We ran LAK + Boltzmann transport with a constant mean free path on orthorhombic NbPd2 (Immm, orthorhombic) (r2SCAN structure, axes a < b < c) (remark: not checked against measurements) and found that its relative resistivity change in a transverse magnetic field (orbital effect, averaged over three axes, B times mean free path of 100 T nm) is 0.44 %, its relative resistivity change in a transverse magnetic field (orbital effect, averaged over three axes, B times mean free path of 1000 T nm) is 16 %, its longitudinal orbital magnetoresistance Δρ/ρ at Bℓ = 100 T nm, averaged over three axes is 0.37 % and its longitudinal orbital magnetoresistance Δρ/ρ at Bℓ = 1000 T nm, averaged over three axes is 11 %.